Calculated properties

Compound; Space group; Case; Method; Result
BaSb₂F₈; C2/m; -; HSE06; computed band gap E_g 5.72 eV
NbNi2Zn; Pmmn; -; r2SCAN; net spin moment 0.19 Bohr magnetons per atom
LaBa₃B₂₄; P4/mmm; -; r2SCAN; "spectral width of the indefinite-permittivity range 0.26 eV; average interband ε₂ between 800 and 2500 nm 4.6"
LaRu2Ga3; P6/mmm; 99Ru Mössbauer spectrum; r2SCAN; "δ_IS (Ru, rel. to Ru metal) -0.50 mm/s; ruthenium nuclear quadrupole coupling e²Qq 0.16 mm/s; V_zz(Ru) 2.10 ×10²¹ V/m²; ruthenium electric field gradient (EFG) asymmetry parameter 0.00"
La4Y3ScS8; R-3m; -; r2SCAN; "intraband plasma frequency 5.05 eV; v_F,rms 6.90 ×10⁵ m/s; electrical resistivity times electron MFP 14.0 ×10⁻¹⁶ Ω m²; lowest Drude plasma frequency 4.97 eV; Drude plasma energy (maximum over directions) 5.20 eV; figure of merit ρλ along the optimal transport axis 13.1 ×10⁻¹⁶ Ω m²"
Eu₃VO₈H₃; P2₁/m; -; r2SCAN; net spin moment 1.27 Bohr magnetons per atom
ZrCuAl5; P4/mmm; -; r2SCAN; bulk modulus B_0 103 GPa
HfAg₂Na₂Te₄; C2/m; -; r2SCAN+rVV10; "mean Na Bader volume 10.5 Å³; mean Ag Bader volume 21.1 Å³; mean Hf Bader volume 15.4 Å³; mean Te Bader volume 41.2 Å³"
RaNH; I4mm; -; HSE06; computed band gap E_g 1.86 eV
Al₃Rh₄Y; R3̄m; -; r2SCAN; "orbital-resolved DOS at E_F for Y 4d (eV⁻¹ per Y atom) 0.23; orbital-resolved DOS at E_F for Rh 4d (eV⁻¹ per Rh atom) 0.24; orbital-resolved DOS at E_F for Al 3p (eV⁻¹ per Al atom) 0.18"
HgAgSI; Pmma; -; r2SCAN+rVV10; bulk modulus B_0 31 GPa
FeH₂C₈O₈F₁₂; P1̄; -; r2SCAN+U+rVV10; Curie–Weiss temperature 0.64 K
Al₁₆Pt₇Ti₆; Fm3̄m; -; r2SCAN; DOS(E_F) 0.32 per eV per atom
NpAg₂Rb₂Te₄; C2/m; -; r2SCAN+rVV10; "mean Rb Bader volume 28.9 Å³; mean Ag Bader volume 22.1 Å³; mean Np Bader volume 22.2 Å³; mean Te Bader volume 43.2 Å³"
Ni₂Zr₄S; C2/m; -; r2SCAN; "Zr 4d orbital occupancy per atom 3.1; occupied Zr 4d band center relative to the Fermi level -2.06 eV; Ni 3d orbital occupancy per atom 8.8; occupied Ni 3d band center relative to the Fermi level -2.33 eV; S 3p orbital occupancy per atom 4.4; occupied S 3p band center relative to the Fermi level -5.83 eV"
C₁₃H₁₂N₄O₂; P1̄; -; r2SCAN+rVV10; "mean C Bader volume 9.8 Å³; mean H Bader volume 5.4 Å³; mean O Bader volume 16.6 Å³; mean N Bader volume 13.8 Å³"